First-principles data

Calculations on Ca₅ZnO₆ in C2/m with r2SCAN yield an elongation of the Wulff shape of 1.01, a flatness of the Wulff construction of 1.001, a dominant facet family's share of the equilibrium crystal shape (ECS) area of 67 %, a weighted surface energy of the Wulff shape of 0.74 J/m², an E_form (5 nm NP) of -2.807 eV/atom and a sphericity of the Wulff shape of 0.81.
With r2SCAN+rVV10, we obtain for Ba₃Al₂Si₂ in Immm a formation energy of -0.5 eV/atom.